First-principles data

When HCO adsorbed on Mo(110) precovered with 2.3 (Cp) per nm² (1.75 nm² cell) is calculated with optB88-vdW//rev-vdW-DF2 (remark: the same calculation in rev-vdW-DF2 missed its lab check on clean surfaces; the clean surface's cell may differ in width), the coverage-induced change in adsorption energy from the clean surface (positive if weaker) is 0.09 eV.
We ran optB88-vdW//rev-vdW-DF2 on RuCl₂(CO)₃ adsorbed on Ru(0001) already carrying 9.8 H adatoms per square nanometre (supercell area of 1.02 nm²) (remark: the same calculation in rev-vdW-DF2 missed its lab check on clean surfaces; an adsorbed state may be short-lived; it may split as it lands) and found that its coverage-induced change in adsorption energy from the clean surface (positive if weaker) is 1.18 eV.